Computed values

r2SCAN on r2SCAN+rVV10 geometries gives a surface Si atom (bonded to 2 Si and 4 Ti, and to Co of the adsorbate; level with the adsorbate-free surface's top heavy atom; one of 2 alike) beside intact adsorbed CoCp2 on bare C54-TiSi2(001) (coverage 0.64 per nm²) (remark: the thin slab distorts; the surface is metastable, as it has a lower form; partly dissociated, with a bond stretched by over 18%) a ground-state Bader charge of Si of -0.20 e, an atoms-in-molecules (AIM) charge on Si with the core vacancy present and its charge counted of -0.96 e and a max–min spread in initial-state Si 2p3/2 chemical shifts among like atoms of 0.06 eV.
DFT (PBEsol) predicts that O-deficient, Mg-doped monoclinic Hf$_{0.5}$Zr$_{0.5}$O$_{2}$ (P21/c), 3.12% of cation sites holding Mg and 1.56% of O sites empty for charge neutrality (clamped to the polar phase's (001) plane at 0% biaxial strain, in its own lowest orientation, one quasi-random Zr16Hf15MgO63 cell) (remark: not checked against measurements) has an energy relative to the polar orthorhombic Pca2_1 film of -48.0 meV per formula unit.
r2SCAN meta-GGA predicts that molybdenum in an interstitial position in corundum (Al$_{2}$O$_{3}$) (charge 0, atom: O with 4 Al at 1.85 to 2.16 Å and 1 Mo at 2.19 Å, 2.2 Å from the defect) has a ground-state Bader charge of O of -1.65 e and an O Bader charge variation ΔQ with respect to the perfect lattice of 0.02 e.
r2SCAN+rVV10 gives the reaction Hf-O + H2O → Hf-OH + H-O of one molecule with one Hf-O bond in HfO$_{2}$ in the amorphous state (at one 2.08 Å bond picked for a low transition state, with the attacked Hf bonded to 6 O, and the leaving O to 3 Hf at angles of 106° and 147° to the bond) (remark: a learned potential made the glass; other bonds change too; the attacked bond doesn't fully break) a ZPE correction to the barrier measured from the separated reactants (free gas and empty glass) of 0.03 eV and a ZPE correction to ΔE$_{rxn}$ (relative to the separated gas molecule and glass) of 0.13 eV.
r2SCAN+rVV10//rev-vdW-DF2 gives CO$_{2}$ adsorbate on Mo$_{5}$Si$_{3}$(110), Si-terminated (remark: the same calculation in rev-vdW-DF2 missed its lab check on binding energies) a Gibbs adsorption energy within the harmonic approximation at 200 °C and 10 Pa of 0.44 eV, a Gibbs adsorption energy within the harmonic approximation at 300 °C and 10 Pa of 0.69 eV and a Gibbs adsorption energy within the harmonic approximation at 400 °C and 10 Pa of 0.93 eV.
r2SCAN+rVV10 gives a C atom (in C12H34HfN4; bonded to 3 H and N; C-N 1.45 Å) of reacted Hf(NEtMe)4 (turned into C12H34HfN4 (with H2 from the slab, on O)) on α-cristobalite SiO2(101) with 4.9 single silanols per nm² (coverage 0.61 per nm²) (remark: other products may be lower) an interatomic distance between bonded C and H atoms of 1.10 angstrom and a height z (z = 0 at the top heavy atom of the adsorbate-free surface) of 4.7 angstrom.
r2SCAN+rVV10 gives wurtzite GaN with Ca on 4.17% of the cation sites and Nb on 2.08% of the cation sites (stress-free, one quasi-random Ga45Ca2NbN48 cell) a volume per cation site of 23.18 Å^3, a c/a lattice parameter ratio of 1.622 and an internal parameter u averaged over the cell of 0.3777.
DFT (PBEsol) gives the band of the bend of SiH bonded to two Si (mixed with the bend of H bonded to two Si; the lower in wavenumber of 2 such; one mode per cell) at the reacting site after the step Cl* + H* → HCl(g) (with both atoms from the first of two neighbouring top atoms that aren't dimerised (SiH-Cl and SiH-H); each site atom also has an outer H) on otherwise H-covered Si(001)-2×1 (2.4 nm² cell) (remark: the product may have lower forms) a harmonic vibrational wavenumber ν̃ of 493 cm⁻¹.
RPBE + dilute-defect thermodynamics gives CaSi [Cmcm] (0.2 at.% excess Si) (remark: the same calculation in r2SCAN missed its lab check on diffusion in compounds; a lower path may exist) a total effective activation energy Q$_{c}$ for diffusion parallel to the c axis by the Si antisite/vacancy defect pair at 300 °C, sum of formation and migration terms of 0.80 eV and an apparent activation energy for diffusion parallel to c by the Si interstitial mechanism at 300 °C, formation and migration energies combined of 1.62 eV.
r2SCAN+rVV10 predicts that one Cl2 molecule in Si$_{4}$O$_{5}$N$_{2}$ in the amorphous state (at one cell's lowest site, centred 2.55 Å from the nearest atom of the undisturbed glass, closest contact Cl to O 2.80 Å, at rest) (remark: a learned potential made the glass; for the intact gas, which may also react with the glass) has a total Bader charge of the molecule of -0.02 e, a bond length of the molecule of 1.976 angstrom, a largest single-atom displacement of the glass network of 0.24 angstrom and a glass deformation energy E$_{def}$ of 0.14 eV.
optB88-vdW//rev-vdW-DF2 gives the elementary step HCHO* → CH$_{2}$* + O* at the Al/Sc-terminated (111) surface of Al$_{3}$Sc (remark: not checked against measurements) a ΔE of reaction with adsorbates at infinite separation of -2.02 eV.
HSE06 ΔSCF on r2SCAN geometries gives a Zn atom (neighbours O at 1.86, 1.92 and 2.01 Å; nearest metal Zn at 2.91 Å; 2.82 Å from the defect) at interstitial H (charge +1; as a hydroxyl; nearest metals Zn at 2.3 Å, In at 2.7 Å, Zn at 2.7 Å, Zn at 2.8 Å and In at 2.8 Å) in amorphous indium zinc oxide with an atomic In:Zn ratio of 1:3 (remark: not checked against measurements; a learned potential made the glass; without the cell's charged background, about 0.2 eV higher per unit of positive charge) a Zn 2p BE shift vs. mean Zn BE of the defect-free film of 0.14 eV.
HISS gives a nitrogen vacancy complexed with a silicon vacancy in beta-Si$_{3}$N$_{4}$ (on the N site with 3 Si neighbours at a mean 1.73 Å, net spin 2 μB at charge +1 and 1 μB at charge 0) (remark: this method missed its lab check) a charge-state transition level (+/0) referenced to the VBM of 1.52 eV and a charge-state transition level (+/0) under the CBM of 5.10 eV.
r2SCAN+rVV10//rev-vdW-DF2 gives CHCO* → CHC* + O* on Mo(111) (remark: not checked against measurements) a ΔE of reaction with adsorbates at infinite separation of -1.16 eV.
optB88-vdW//rev-vdW-DF2 gives CHC* dissociation to C2* + H* on Si-terminated IrSi(011) (cell axes ordered b < a < c) (remark: not checked against measurements) a ΔE of reaction with adsorbates at infinite separation of 0.70 eV.
rev-vdW-DF2 gives TiAl(110) (γ phase, Al termination) with Ga on one top-plane Al site (indices of the four-atom cell) (remark: this method missed its lab check on pure metals) a formation energy of substitutional Ga at the Al site relative to GaH$_{3}$(g) − 3/2 H$_{2}$(g) and Al(s) of -1.75 eV and an E$_{seg}$ (vs. equivalent site 5.5 Å deep, negative when this site is preferred) of -0.10 eV.